Simulation summary

Calculations on a (110)-oriented IrMoTaTi surface (space group F$\bar{4}$3m, no. 216) (film thickness 4.4 Å) with r2SCAN+SOC yield a density of states within about 0.2 eV of the Fermi level of 0.841 states/eV per atom.

Calculations on Cu$_{4}$Ge$_{5}$Si$_{3}$Sr$_{4}$ (space group Cm, no. 8) with HSE12s (remark: doubtful: it includes the strain energy of another functional's geometry) yield an energy of mixing from SrCuSi2 and SrCuGe2 in the Cmcm structure of 0.961 meV/atom.

Calculations on a Zr substitutional on Sn in rock-salt SnTe (1 out of 16) with r2SCAN meta-GGA (remark: doubtful: the run may have ended in a false, metastable or unconverged electronic or spin state) yield a substitution energy of -0.13 eV.

With DFT-LDA, we obtain for a Mn substitutional on Al in γ′-AlNi$_{3}$ (1 out of 8) a density of states within about 0.4 eV of the Fermi level of 1.116 states/eV per atom, a spin polarisation near the Fermi level of -1.55 %, a net spin moment of the cell of 5.802 μB and a largest spin moment on one atom of 2.523 μB.

Calculations on RbLiHgF6 (space group P312) with DFT-LDA yield a density of states within about 0.2 eV of the Fermi level of 1.103 states/eV per atom.

With rMS-RPBEl, we obtain for the neutral As self-interstitial in AsCSc$_{3}$ (space group Cmcm, no. 63) (30-atom supercell) a density of states within about 0.4 eV of the Fermi level of 0.616 states/eV per atom.

Calculations on Al$_{3}$Co$_{6}$Ni$_{2}$Rh (space group Fmmm, no. 69) with r2SCAN+rVV10 yield a density of states within about 0.4 eV of the Fermi level of 0.764 states/eV per atom, a spin polarisation near the Fermi level of -56.16 % and a largest spin moment on one atom of 1.913 μB.

With HSE12, we obtain for a (001)-oriented Mo$_{5}$Nb$_{6}$Pt surface (space group Immm, no. 71) (film thickness 20.3 Å) a theoretical band gap of 0.00 eV.